{"compound": "tetragonal TiVGe", "space_group": "No. 129", "method": "r2SCAN", "DOS near E_F (about ±0.2 eV) [states/eV per atom]": 0.527, "direction-averaged ω_p [eV]": 3.836, "free-carrier plasma energy in the ab plane [eV]": 4.252, "bare c-axis plasma frequency ω_p,c [eV]": 2.825, "directionally averaged resistivity–mean free path product [10⁻¹⁶ Ω m²]": 13.60, "resistivity–mean free path product in the basal plane [10⁻¹⁶ Ω m²]": 11.65}
{"compound": "hexagonal Nb4TiCN4", "space_group": "No. 187", "method": "r2SCAN-L", "DOS near E_F (about ±0.2 eV) [states/eV per atom]": 0.490}
{"compound": "tetragonal CeTaSbO", "space_group": "No. 129", "method": "r2SCAN", "remark": "doubtful: the cell isn't fully relaxed", "DOS near E_F (about ±0.2 eV) [states/eV per atom]": 1.013, "DOS spin polarization near E_F [%]": 93.41, "highest spin magnetic moment among all atomic sites [μB]": 0.740}
{"compound": "Hf2V3Rh", "space_group": "R-3m", "method": "r2SCAN", "DOS near E_F (about ±0.2 eV) [states/eV per atom]": 0.547, "direction-averaged ω_p [eV]": 2.951, "free-carrier plasma energy in the ab plane [eV]": 2.805, "bare c-axis plasma frequency ω_p,c [eV]": 3.223, "directionally averaged resistivity–mean free path product [10⁻¹⁶ Ω m²]": 21.33, "resistivity–mean free path product in the basal plane [10⁻¹⁶ Ω m²]": 23.86}